| Compound | Symmetry | System | Method | Remark | net unpaired spin inside the atomic Voronoi polyhedron [electrons] |
|---|---|---|---|---|---|
| m-hafnium oxide | - | Rh-for-Hf substitution, charge 0, spin 1/2, about C1 symmetry, nucleus: Hf with 7 O at 2.04 to 2.25 Å, 3.85 Å from the atom with the most spin | PBEsol on HSE06 geometries | - | 0.006 |
| monoclinic zirconia | P21/c | O self-interstitial paired with a Si-for-Zr substitution, charge +1, spin 1/2, about C1 symmetry, nucleus: Zr with 7 O at 2.06 to 2.25 Å, 3.01 Å from the atom with the most spin | PBEsol on HSE06 geometries | - | 0.003 |
| α-quartz silica | - | S-for-O substitution paired with a S-for-O substitution, charge +1, spin 1/2, about C2 symmetry, nucleus: Si with 3 O at 1.59 to 1.60 Å and 1 S at 2.13 Å, 2.13 Å from the atom with the most spin, mean of 2 alike | DD-PBE0 on HSE06 geometries | - | -0.001 |
| zinc-blende SiGe | F-43m | Co on Si's site, an ordered alloy, charge -2, spin 3/2, about Td symmetry, nucleus: Si with 4 Ge at 2.39 to 2.40 Å, 7.86 Å from the atom with the most spin, mean of 12 alike | r²SCAN on HSE06 geometries | - | 0.007 |
| diamond cubic Si | Fd-3m | Au on Si's site next to Sb on Si's site, charge +1, spin 1/2, about Cs symmetry, nucleus: Si with 4 Si at 2.35 to 2.36 Å, 3.77 Å from the atom with the most spin, mean of 2 alike | DD-PBE0 on HSE06 geometries | the ground state is unsure | 0.032 |
| hexagonal La2O3 | P-3m1 | Mn on La's site, charge -1, spin 5/2, about C3v symmetry, nucleus: La with 7 O at 2.39 to 2.73 Å, 5.83 Å from the atom with the most spin, mean of 3 alike | PBEsol on HSE06 geometries | - | 0.001 |
| 4H-silicon carbide | - | C self-interstitial paired with a S-for-C substitution, 4H polytype, charge +1, spin 1/2, on the hexagonal site of C, about C1 symmetry, nucleus: Si with 4 C at 1.73 to 1.89 Å, 1.73 Å from the atom with the most spin | r²SCAN on HSE06 geometries | - | 0.016 |
| disilicon dinitride oxide | Cmc21 | B-for-Si substitution paired with an Al-for-Si substitution, charge 0, spin 1, about C1 symmetry, nucleus: Si with 1 O at 1.62 Å and 3 N at 1.70 to 1.77 Å, 1.77 Å from the atom with the most spin | DD-PBE0 on HSE06 geometries | - | 0.003 |